Calculated properties

rVV10 predicts that Rb2CdSnCl6 (R-3) has an enthalpy of formation of -1.64 eV/atom. r2SCAN-L gives K3InBr4 (I4/mmm) an enthalpy of formation of -1.71 eV/atom. DFT-r2SCAN gives La2AlSi (Pmc21) an enthalpy of formation of -0.65 eV/atom. MACE-MPA-0 (machine-learned potential) gives InGa2P3 (C2) an enthalpy of formation of -0.35 eV/atom. PET-OMat-S (machine-learned potential) gives PtNb2Te6 (C2/m) (remark: doubtful: it includes the strain energy of another functional's geometry) an enthalpy of formation of -0.40 eV/atom. DFT-r2SCAN predicts that ZrTiI5Br (Cm) (remark: doubtful: it includes the strain energy of another functional's geometry) has an enthalpy of formation of -1.31 eV/atom. PET-OMat-S (machine-learned potential) predicts that IrNiCuAl (F-43m) has an enthalpy of formation of -0.39 eV/atom. MACE-MPA-0 (machine-learned potential) gives Bi6Cu2SiGeSe14 (P3) an enthalpy of formation of -0.32 eV/atom. DFT (LDA) gives Ti2Co2NiSi4 (P-3m1) (remark: doubtful: it includes the strain energy of another functional's geometry) an enthalpy of formation of -0.65 eV/atom. PET-OMAD-S+D3(BJ) (machine-learned potential) predicts that Al2SeSTe (Cc) has an enthalpy of formation of -0.74 eV/atom. DFT-PBEsol gives YFeF6 (C2/m) an enthalpy of formation of -3.04 eV/atom. DFT-r2SCAN gives TiPd2In (P63/mmc) an enthalpy of formation of -0.56 eV/atom. DFT-PBEsol gives WAg (Cmme) an enthalpy of formation of 0.32 eV/atom. r2SCAN+D3(BJ) gives Hf3S5Se (Cm) an enthalpy of formation of -1.84 eV/atom. DFT-PBEsol gives BaSr3Pt8Ge2Sb6 (Fmm2) an enthalpy of formation of -0.79 eV/atom. DFT-HSE06 predicts that RuCuO4 (P21/c) (remark: doubtful: it includes the strain energy of another functional's geometry) has an enthalpy of formation of -0.47 eV/atom.